Calculated properties

NiGa2ZrN4 (R-3m) / r2SCAN meta-GGA / theoretical density 6.27 g/cc / E_hull (compound itself excluded from the hull) 280 meV/atom / atomization energy per atom 4.97 eV/atom
AuCrSnTe5 (#6) / r2SCAN+rVV10 / theoretical density 7.27 g/cc / E_hull (compound itself excluded from the hull) 17 meV/atom / atomization energy per atom 3.19 eV/atom / density of states at the Fermi level 0.12 per eV per atom